Computed values

- GeNiPt [P4/nmm]: phonons alone in PBEsol, at 300 K electron mean free path at room temperature 25.0 nm
- SiTaTc2 [Fm-3m]: DFT-r2SCAN volumetric mass density 11.63 g/cc, E_compound − E_competing phases 15 meV per atom, cohesive energy 6.82 eV atom⁻¹, Fermi-level density of states 0.56 per eV per atom
- Br2Sb2Zn [R-3m]: rev-vdW-DF2 volumetric mass density 5.14 g/cc, E_compound − E_competing phases 108 meV per atom
- calcium hydrogen difluoride (Ca(HF2)2) [Fddd]: DFT-r2SCAN volumetric mass density 2.66 g/cc, E_compound − E_competing phases -38 meV per atom; vs expt.: Ca(HF2)2 (phase not stated): density = 2.613 g/cm³